DFT results

HSE06-D3(BJ)//r2SCAN+rVV10 predicts that the reaction Si4H10(g) → Si2H5* + Si2H5* (dissociative adsorption) at two neighbouring rebonded atoms at a step's foot (bare Si and bare Si) on stepped Si(001)-(2×1) with rebonded SB steps, H-terminated except at the reaction site (4.73 nm² surface cell) (remark: not checked against measurements) has a pre-reaction adsorption energy, negative when bound of -1.04 eV and a ΔE_rxn from the separated reactants to the product of -3.16 eV.
r2SCAN+rVV10 predicts that the etch step (*O)2Si(OH)2 + H2O(g) → (*O)Si(OH)3 + *OH (H2O breaking the Si-O back bond, with a neighbouring group of the surface as the proton's relay; once the site has reacted with 1 H2O) on amorphous SiO2 with a surface OH concentration of 4.1 × 10¹⁴ cm⁻² (scission of the 1.64 Å bond at the Si with starting Si-O bonds of 1.62, 1.63, 1.63 and 1.64 Å, in-plane cell area 1.45 nm²) (remark: not checked against measurements; one patch of a glass that a learned potential made; one site of one small amorphous model; the surface is metastable, as it has a lower form) has an initial-state adsorption energy E_ad (negative for binding) of -0.80 eV, a reaction energy ΔE_r (product relative to isolated reactants) of -0.26 eV and a reaction energy ΔE at the best site identified (product minus isolated reactants) of -0.57 eV.